r2SCAN+rVV10 run on PtSe2Br2 (space group C2/m) finished: cell volume per atom = 24.7 Å3/atom
r2SCAN run on Sr3ZnGe2O8 (space group P-3m1) finished: single-crystal elastic constant C11 = 157 GPa, single-crystal elastic constant C12 = 80.9 GPa, single-crystal elastic constant C13 = 48.2 GPa, single-crystal elastic constant C33 = 263 GPa, single-crystal elastic constant C44 = 30.4 GPa, single-crystal elastic constant C14 = 0.5 GPa